Simulation summary

* gas-phase reaction GaH2(iBu) → GaH + isobutane: CCSD(T)//PBE0-D3(BJ) (remark: not checked against measurements) reaction enthalpy ΔH_r at T = 298 K 41.0 kJ/mol
* gas-phase reaction H2O + cyclo[OSiH2OSiH2OSiH2OSiH2] → HOSiH2OSiH2OSiH2OSiH2OH, second reactant: a molecular model of a siloxane ring of four Si; surface modeled: silica: PBE0-D3(BJ)//ωB97X-D3(BJ) (remark: not checked against measurements) enthalpy change of the reaction at 298 K -6.0 kJ/mol
* gas-phase reaction Al(CH3CH(CH3)O)I2 → AlI2 + CH3CH(CH3)O: optB88-vdW//PBE0-D3(BJ) (remark: not checked against measurements) reaction enthalpy Δ_rH at T = 298 K 432.0 kJ/mol
* gas-phase reaction Ti(NMe2)4 + SiH4 → TiH(NMe2)3 + SiH3(NMe2): r2SCAN-D4//PBE0-D3(BJ) (remark: not checked against measurements) reaction enthalpy ΔH_r at T = 298 K 60.7 kJ/mol
* gas-phase ligand-exchange reaction MoO2Cl2 + SiH2I2 → MoO2ClI + SiH2ClI: PW6B95-D3(BJ)//ωB97X-D3(BJ) (remark: not checked against measurements) enthalpy change of the reaction at 298 K -15.0 kJ/mol
* the gas-phase reaction GeH3(OtBu) → GeH3(OH) + Me2C=CH2: ωB97M(2)//PBE0-D3(BJ) (remark: not checked against measurements) reaction enthalpy ΔH_r at T = 298 K 62.0 kJ/mol
* ligand exchange between IrF6 and SiH3N(CH3)2 to give Ir(N(CH3)2)F5 and SiH3F in the gas phase: PW6B95-D3(BJ)//ωB97X-D3(BJ) (remark: not checked against measurements; spin-contaminated; strong spin-orbit coupling is left out) enthalpy change of the reaction at 298 K -264.8 kJ/mol
* the gas-phase reaction Si(CH3)3(OCH3) + SiF(OH)(OSiH3)2 → Si(CH3)3(OSiF(OSiH3)2) + CH3OH, second reactant: a molecular model of a silanol beside a fluoride; surface modeled: silica: r2SCAN-D4//ωB97X-D3(BJ) (remark: not checked against measurements) enthalpy change of the reaction at 298 K -23.8 kJ/mol
* the gas-phase protolysis Ni(tmeda)Cl2 + HI → Ni(tmeda)ClI + HCl, tmeda: tetramethylethylenediamine: r2SCAN-D4//ωB97X-D3(BJ) (remark: the same calculation in ωB97M-V missed its lab check on transition metals' reaction enthalpies) enthalpy change of the reaction at 298 K -15.1 kJ/mol
* gas-phase reaction Bi(NiPr2)3 → BiH(NiPr2)2 + iPrN=CMe2: r2SCAN-D4//PBE0-D3(BJ) (remark: not checked against measurements) reaction enthalpy ΔH_r at T = 298 K 46.4 kJ/mol
* gas-phase reaction SeI2 + H2O → SeI(OH) + HI: ωB97M-V//PBE0-D3(BJ) (remark: not checked against measurements) reaction enthalpy ΔH_r at T = 298 K 93.0 kJ/mol, reaction Gibbs free energy at 298 K and 1 bar 92 kJ/mol, reaction Gibbs free energy at 500 K and 1 bar 90 kJ/mol, reaction Gibbs free energy at 700 K and 1 bar 88 kJ/mol
* gas-phase reaction WOCl4 + H2 → W(O)HCl3 + HCl: CCSD(T)//PBE0-D3(BJ) (remark: not checked against measurements) reaction enthalpy ΔH_r at T = 298 K 63.8 kJ/mol
* the gas-phase reaction Zn(acac)2 + NH3 → Zn(NH2)(acac) + Hacac, acac: acetylacetonato: CCSD(T)//PBE0-D3(BJ) (remark: not checked against measurements) reaction enthalpy ΔH_r at T = 298 K 123.6 kJ/mol
* gas-phase ligand-exchange reaction WCl6 + BH3 → WHCl5 + BH2Cl: PBE0-D3(BJ)//ωB97X-D3(BJ) (remark: not checked against measurements) enthalpy change of the reaction at 298 K -18.5 kJ/mol
* gas-phase reaction Si(iPr)(NMe2)3 → SiH(NMe2)3 + propene: r2SCAN-D4//PBE0-D3(BJ) (remark: not checked against measurements) reaction enthalpy ΔH_r at T = 298 K 113.9 kJ/mol
* the gas-phase protolysis Hf(CH3O)4 + HCl → Hf(CH3O)3Cl + CH3OH: CCSD(T)//ωB97X-D3(BJ) (remark: the same calculation in ωB97M-V missed its lab check on transition metals' reaction enthalpies) enthalpy change of the reaction at 298 K -34.0 kJ/mol
* gas-phase N2H4 oxidative addition at (TMM)Ru(CO)2 forming (TMM)Ru(NH2)2(CO)2, tmm: trimethylenemethane: r2SCAN-D4//ωB97X-D3(BJ) (remark: the same calculation in ωB97M-V missed its lab check on transition metals' reaction enthalpies; a species has a lower, rearranged form) enthalpy change of the reaction at 298 K -15.8 kJ/mol
* gas-phase reaction Mg(EtCp)2 + NH3 → Mg(EtCp)(NH2) + EtCpH: ωB97M(2)//PBE0-D3(BJ) (remark: not checked against measurements) reaction enthalpy ΔH_r at T = 298 K 95.4 kJ/mol
* gas-phase reaction CH2CHNCH2 → CH2NH + C2H2: optB88-vdW//PBE0-D3(BJ) (remark: not checked against measurements) reaction enthalpy Δ_rH at T = 298 K 167.8 kJ/mol
* gas-phase reaction PH2(OiPr) → PH3 + Me2CO: ωB97M(2)//PBE0-D3(BJ) (remark: not checked against measurements) reaction enthalpy ΔH_r at T = 298 K 43.6 kJ/mol
* the gas-phase reaction SiMe3(nPr) → SiHMe3 + propene: r2SCAN-D4//PBE0-D3(BJ) (remark: not checked against measurements) reaction enthalpy ΔH_r at T = 298 K 119.2 kJ/mol
* the gas-phase silylation MoF6 + SiHCl3 → Mo(SiCl3)F5 + HF: r2SCAN-D4//ωB97X-D3(BJ) (remark: not checked against measurements) enthalpy change of the reaction at 298 K 116.8 kJ/mol
* gas-phase reaction Ti(CH3)2Cp2 → TiCp2 + C2H6: optB88-vdW//PBE0-D3(BJ) (remark: not checked against measurements) reaction enthalpy Δ_rH at T = 298 K 59.9 kJ/mol
* gas-phase reaction In(OEt)3 + H2O → In(OH)(OEt)2 + EtOH: r2SCAN-D4//PBE0-D3(BJ) (remark: not checked against measurements) reaction enthalpy ΔH_r at T = 298 K 2.4 kJ/mol